We ran r2SCAN+rVV10 on a single Mo adatom on Cu(100) with Au in a quarter of its top layer (remark: the adatom is metastable, as it's lower once it enters or rearranges the surface; the added element's arrangement is assumed) and found that its energy change for site exchange with a surface atom is -0.291 eV. When a single W adatom on one layer of pseudomorphic Pd on Ru(0001) is calculated with r2SCAN+rVV10 (remark: functionals disagree on its spin; the added element's arrangement is assumed), the energy change for site exchange with a surface atom is -3.694 eV.